DFT results

When the reaction CH2C(O)CHC(O)O* → CH2C(O)CHCO* + O* on Rh(100) is calculated with harmonic transition-state theory on optB88-vdW//rev-vdW-DF2 (remark: the same calculation in rev-vdW-DF2 missed its lab check on barriers), the log10 k_fwd (s⁻¹) at 200 °C is 1.0, the log10 k_fwd (s⁻¹) at 300 °C is 3.1, the log10 k_fwd (s⁻¹) at 400 °C is 4.6 and the log10(k_rev/s⁻¹) at 300 °C, per site at unit coverages is 1.5.
When an added Cl atom (bonded to 2 Ga at 2.34 to 2.46 Å with an angle of 76°; 1.0 Å into the amorphous SiO2 from the interface at the Ga face (0001) of GaN) at a Ga dangling bond (backed by three N) with added Cl (charge 0; 0.1 Å into the amorphous SiO2 from the interface at the Ga face (0001) of GaN) in a stack of SiO2 on the polar faces of GaN is calculated with HSE06 ΔSCF (remark: atoms' shifts narrowly missed their lab check; one small model of the interface), the Cl 2p3/2 line position on the binding-energy scale (GaN VBM at zero, calibrated to one measured line) is 196.64 eV.
When an In atom (bonded to 6 O; 3.17 Å from the defect) at interstitial H (charge +1; as a hydroxyl; nearest metals In at 2.4 Å, In at 2.6 Å, Zn at 2.8 Å, In at 2.8 Å and In at 2.8 Å) in amorphous indium zinc oxide with an atomic In:Zn ratio of 5:1 is calculated with LAK on r2SCAN geometries (remark: such values missed their lab check, which had only other elements; a learned potential made the glass), the ¹¹⁵In quadrupolar coupling constant C_Q is 279 MHz.
We ran r2SCAN meta-GGA on a Zn atom (with a share of the trapped electrons; neighbours O at 1.99, 2.02 and 2.05 Å; nearest metal In at 2.74 Å; 3.77 Å from the defect) at interstitial H (charge -1; as a hydroxyl; nearest metals Zn at 2.4 Å, Zn at 2.5 Å, Zn at 2.7 Å, Zn at 2.8 Å and In at 2.8 Å) in amorphous indium zinc oxide with an atomic In:Zn ratio of 1:5 (remark: a learned potential made the glass; it may ionize in a larger cell; metals trap two of the electrons, and in HSE06 such forms are almost never as stable as charge +1; includes a lasting rearrangement of the glass) and found that its n_s(defect) − n_s(no defect) within the same atom's sphere is 0.05.
When Ca on Al's site next to a vacancy of O in alpha-Al2O3 (R-3c) (charge +2, spin 1/2, about C1 symmetry) is calculated with r2SCAN on HSE06 geometries, the total net spin on aluminum atoms is -0.02 electrons, the total net spin on calcium atoms is 0.00 electrons and the total net spin on oxygen atoms is 1.02 electrons.
When Sn replacing Zr (SnZr) in monoclinic ZrO2 (P21/c) (net spin 1 μB at charge -1 and 0 μB at charge -2) is calculated with HSE06 hybrid DFT (remark: one charge is never the lowest (negative U); such values missed their lab check), the ΔE_rel at q = -1, initial geometry q = -2 is 1.14 eV, the Huang–Rhys factor in charge state -1, starting from the geometry of charge state -2 is 23, the effective vibrational energy ħΩ of the charge -1 state along the -1/-2 configuration coordinate is 44 meV, the ΔE_rel at q = -2, initial geometry q = -1 is 1.03 eV, the Huang–Rhys factor in charge state -2, starting from the geometry of charge state -1 is 21 and the effective vibrational energy ħΩ of the charge -2 state along the -1/-2 configuration coordinate is 42 meV.
We ran HISS on V_O + H near the interface of a-HfO2 on a-SiO2 (0.8 Å into the amorphous SiO2 from interface 1) (remark: one site in one model; a nearby site is lower; a lower state of another sort isn't counted; the passivant doesn't stay bonded at the defect; not checked against measurements) and found that its dissociation energy for release of a free H atom, E_F = E_VBM of a-HfO2 is 5.46 eV.
We ran ωB97M-V/SMD//B3LYP-D4 on the Ga(OH)2(H2O)-AsH2 + H2O2 reaction in water (Ga–As bond oxidation, cluster model of GaAs) (3 further explicit waters, etchant at 1 mol/L, multistep oxidation) (remark: this method missed its lab check; includes the metal's uptake of water; the metal may hold too few waters) and found that its Gibbs energy of the first transition state relative to the separated reactants (Ga-O forms, Ga-O breaks and 3 H transfers, 25 °C) is 42.6 kJ/mol and its ΔG of the intermediate vs. separated reactants (bond intact, new ligand other than H2O on the metal, 25 °C) is 3.9 kJ mol⁻¹.
When perovskite BaZrO3 with 2 Gd for Ba and 1 Ba vacancy in 8 formula units (lowest arrangement found, stress-free, space group Pmm2, pseudocubic axes a ≤ b ≤ c) is calculated with r2SCAN+rVV10 (remark: not checked against measurements), the cell length a is 4.124 angstrom, the lattice parameter b is 4.131 angstrom, the c-axis length is 4.146 angstrom, the volume per formula unit is 70.62 Å3 and the average bond angle at anions shared by neighboring octahedra is 160.5 degrees.
We ran harmonic transition-state theory on rev-vdW-DF2 on the reaction WCl6* → WCl5* + Cl* on Si-terminated tetragonal WSi2(112) precovered with 4.8 CH3 per nm² (1.24 nm² cell) (remark: this method missed its lab check on clean surfaces' barriers; includes a transfer of charge that depends on the cell, and is probably overstated; the barrier may be too high, as the path starts above the reactants' lowest state; the layer rearranges into a higher form than its reference, and a lower one may exist) and found that its log10 k_fwd (s⁻¹) at 200 °C is 5.3, its log10 k_fwd (s⁻¹) at 300 °C is 6.6 and its log10 k_fwd (s⁻¹) at 400 °C is 7.5.
When the elementary step AlF3* → AlF2* + F* at the Al/Ru-terminated (110) surface of RuAl is calculated with RPBE//rev-vdW-DF2 (remark: this method puts whole depositions too far uphill), the Δ_rE for separately adsorbed species is 0.50 eV.
When Ti replacing Al adjacent to Zr replacing Al (TiAl–ZrAl) in AlN (charge -1, spin 1/2, about Cs symmetry, nucleus: Ti with 4 N at 2.01 to 2.09 Å, part of the defect, 2.66 Å from the atom with the most spin) is calculated with PBEsol on HSE06 geometries (remark: transition-metal guests' couplings missed their lab check; the ground state is unsure), the A_iso(⁴⁷Ti) is 1.29 MHz and the ⁴⁷Ti anisotropic hyperfine coupling b (A∥ = a + 2b) is -5.49 MHz.